Computed values

YSc2InN4 [P4mm] (+1.5% biaxial strain in the (001) plane) was studied in PET-OMAD-S+D3(BJ) (machine-learned potential), where its E_strain equals 6.410 meV/atom and its average in-plane normal stress (+ tensile, − compressive) equals 5.441 GPa.

Within SevenNet-l3i5 (machine-learned potential), orthorhombic MgSnO3 [Pnma] (cell parameters taken from CdSnO3) (remark: without LO-TO splitting) is found to have a highest Γ-point phonon frequency of 574 1/cm.

Within SCAN+rVV10, tetragonal Rb2MgCl2Br2 [I4/mmm] is found to have a volume of 30 Å3/atom.

Within DD-PBE0, tetragonal BeZn3O4 [I-42m] (under 7.5 GPa pressure) is found to have a computed electronic band gap of 4.3 eV.